Q: What does LDA give for HfTeSe4 (space group C2/m, monoclinic)?
A: The average volume per atom is 24.8 Å³ per atom.

Task: estimate the PET-OMat-S (machine-learned potential) result for CoNi3Si8 (space group Cmmm).
Answer: average volume per atom 13.1 Å³ per atom

Q: What does r2SCAN give for ZrW2Si6 (space group C222, orthorhombic)?
A: The average volume per atom is 14.3 Å³ per atom.

Q: What does HSE06+D3(BJ) give for TiSnPtS6 (space group P3m1)?
A: The average volume per atom is 19.1 Å³ per atom.

Q: What does PBEsol give for In5GaAs6 (space group C222, orthorhombic)?
A: The average volume per atom is 27.2 Å³ per atom.

Task: estimate the LDA result for Sr3CaS4 (space group Cmmm).
Answer: average volume per atom 24.8 Å³ per atom

Task: estimate the r2SCAN result for Ag2HgPbSe2Te2 (space group Fmm2, orthorhombic).
Answer: average volume per atom 31.8 Å³ per atom

Task: estimate the r2SCAN result for Ga2BP3 (space group Imm2, orthorhombic).
Answer: average volume per atom 17.1 Å³ per atom